the reaction Rh(cyclo[CCH2CH2CHCHCH2CH2CH])* → Rh* + cyclo[CCH2CH2CHCHCH2CH2CH]* on Rh(211)
functional: harmonic transition-state theory on r2SCAN+rVV10//rev-vdW-DF2
remark: the same calculation in rev-vdW-DF2 missed its lab check on barriers; DFT didn't follow the whole path; the saddle is mainly another motion than the bond's breaking; the slab's lower magnetic state isn't used
log10 of the forward rate coefficient in s⁻¹ at 200 °C: -2.5
log10 of the forward rate coefficient in s⁻¹ at 300 °C: 0.2
log10 of the forward rate coefficient in s⁻¹ at 400 °C: 2.0
log10 of the site-normalized backward rate constant in s⁻¹ at unit coverages, 300 °C: 1.0

the reaction Zn(C2H5)2* + MoF5* → Zn(C2H5)2F* + MoF4* on Mo(110)
functional: harmonic transition-state theory on r2SCAN+rVV10//rev-vdW-DF2
remark: the same calculation in rev-vdW-DF2 missed its lab check on barriers; no saddle, as the path falls straight to the products
log10 of the forward rate constant in s⁻¹ at 200 °C, per site at unit coverages: 12.3
log10 of the forward rate constant in s⁻¹ at 300 °C, per site at unit coverages: 12.2
log10 of the forward rate constant in s⁻¹ at 400 °C, per site at unit coverages: 12.2